First-principles data

With r2SCAN, we obtain for sigma-5 (310)[001] symmetric tilt grain boundary in fcc Cu with Cl impurity (A = 0.81 nm² per solute) (remark: not checked against measurements) a free-surface segregation energy from a substitutional site in bulk Cu (negative if bound) (solute at its most stable site on either fracture surface) of -4.24 eV.